Compound & Space group & Method & V/N [Å^3/atom] \\
\hline
TaCo$_{2}$Ir & I$\bar{4}$m2, tetragonal & DFT-r2SCAN & 13 \\
Au$_{2}$GaBi & R$\bar{3}$m, rhombohedral & DFT-r2SCAN & 22 \\
Y$_{3}$Mg$_{3}$PdCu$_{2}$ & P$\bar{6}$2m, hexagonal & DFT-r2SCAN & 22 \\
Rh$_{2}$NbIn & Fm$\bar{3}$m, cubic & DFT-r2SCAN & 16 \\
AgZn$_{4}$Ga & C2/m, monoclinic & DFT-r2SCAN & 16 \\
CsAcMnSe3 & Cmcm & r2SCAN+rVV10 & 35 \\
Y$_{2}$Ni$_{2}$Pd & Immm, orthorhombic & DFT-r2SCAN & 18 \\
La2BiS & R-3m & r2SCAN+rVV10 & 31 \\
Hf$_{2}$ZrAu$_{6}$ & C2/m, monoclinic & DFT-r2SCAN & 19 \\
V$_{5}$CrAl$_{2}$ & I4/mmm, tetragonal & DFT-r2SCAN & 14 \\
YScBrCl2 & C2/m & r2SCAN+rVV10 & 27 \\
TiPd$_{5}$Si & P4/mmm, tetragonal & DFT-r2SCAN & 15 \\
Zn$_{3}$In$_{2}$F$_{8}$ & C2/m, monoclinic & r2SCAN+rVV10 & 16 \\
Li2CuCdCl6 & C2/c & r2SCAN+U & 22 \\
C$_{16}$H$_{12}$BrMnN$_{2}$O$_{3}$S & P$\bar{1}$, triclinic & r2SCAN+rVV10 & 12 \\
K3La2YS6 & C2/m & r2SCAN+rVV10 & 28 \\